According to r²SCAN, orthorhombic RbLiThO3 (space group No. 63) has a formation energy of -2.87 eV/atom.
According to r²SCAN, trigonal Ni2Ga2Ge (space group No. 164) has an interband ε2 (3 eV) of 13 and an interband ε2 (5 eV) of 13.
At the r²SCAN level, trigonal BaCaAu2Ga2 (space group No. 164) (remark: metallic, and in good metals electrons carry most of the heat) shows a bulk over shear modulus of 3.01, a longitudinal sound speed of 3.21 km/s, a transverse sound speed of 1.54 km/s, a mean sound speed of 1.73 km/s, a Debye temperature of 177 K and a minimum lattice thermal conductivity of 0.41 W/(m K).
According to r²SCAN, monoclinic Sr2InTeO6 (space group No. 14) has a states at the Fermi level per eV per atom of its element (Sr 4d) of 0.013, a states at the Fermi level per eV per atom of its element (In 5s) of 0.059, a states at the Fermi level per eV per atom of its element (In 5p) of 0.079, a states at the Fermi level per eV per atom of its element (Te 5s) of 0.40, a states at the Fermi level per eV per atom of its element (Te 5p) of 0.012 and a states at the Fermi level per eV per atom of its element (O 2p) of 0.12.
According to r²SCAN shifted to the HSE06 gap, monoclinic Tl2Cu2ZrS4 (space group No. 12) has a calculated onset above band gap of 0.09 eV, an onset of direct absorption at 10 per μm of 2.46 eV, a direct absorption at 589 nm of 3.3 per μm and an efficiency of an ideal solar cell 0.5 μm thick by direct absorption of 26.6 %.
At the r²SCAN level, monoclinic Gd2Hf2O7 (space group No. 12) shows a log moment slope with log volume of 0.01 and a hydrostatic bulk modulus of 98.8 GPa.
At the r²SCAN level, monoclinic In2Ga4Sn3 (space group No. 12) shows a mean Bader basin volume (In) of 25.2 Å³, a mean Bader basin volume (Ga) of 20.2 Å³ and a mean Bader basin volume (Sn) of 27.4 Å³.
According to r²SCAN+U, orthorhombic CoSbO4 (space group No. 65) has a volume of 10.1 Å³/atom.
At the r²SCAN level, cubic Ru2ZrSi (space group No. 225) shows a formation energy of -0.79 eV/atom.
According to r²SCAN, tetragonal ScPd6Ag (space group No. 123) has a nearest neighbours (Pd–Pd) of 2.79 Å, a nearest neighbours (Sc–Pd) of 2.79 Å and a nearest neighbours (Pd–Ag) of 2.80 Å.
At the r²SCAN level, tetragonal CaMoNiP2 (space group No. 119) shows a unscreened plasma energy of free electrons of 3.31 eV, a least unscreened plasma energy over polarisations of 2.99 eV, a lowest plasmon of 18.45 eV, a sunlight absorbed by an opaque piece of 53 %, a daylight through a 10 nm film of 27 % and a width of hyperbolic range of 0.00 eV.
At the r²SCAN level, monoclinic Ba3Pt3Zn (space group No. 12) shows a field gradient Vzz (Zn) of 2.81 ×10²¹ V/m², a field gradient's asymmetry (Zn) of 0.57, a quadrupole coupling size (Zn) of 8.30 MHz and a highest NQR line (Zn) of 2.36 MHz.
At the HSE06 level, monoclinic GaI3 (space group No. 14) shows a calculated band gap of 3.10 eV.
At the r²SCAN level, monoclinic Na3U2TaN6 (space group No. 12) shows an energy above hull of 10 meV/atom, a cohesive energy of 5.45 eV/atom, a density of 8.06 g/cm³ and a formation energy with spin-orbit coupling of -1.237 eV/atom.
According to r²SCAN, tetragonal Mg4Ni3Cu (space group No. 123) has a states at the Fermi level per eV per atom of its element (Ni 3d) of 0.51 and a states at the Fermi level per eV per atom of its element (Cu 3d) of 0.067.
According to r²SCAN, NiGe2 (space group Cmce) has an interband ε2 (3 eV) of 20 and an interband ε2 (5 eV) of 12.